Computed values

We ran SCAN on rhombohedral potassium lithium niobium oxide KLiNb₂O₆ (R3m) ((0001)-plane biaxial strain: -1.6%) and found that its volume is 14.9 Å³ per atom.